First-principles data

Crystal, Space group, System, Method, "Four-phonon contribution to the total scattering rate of heat-carrying phonons at room temperature (BTE, r2SCAN+U) [%]", "Phonon mean free path at 50% cumulative lattice thermal conductivity at room temperature (BTE, r2SCAN+U) [nm]"
rhombohedral CaZn7Ni8O16, No. 166, temperature: 300, r2SCAN+U, 11.1, 38.3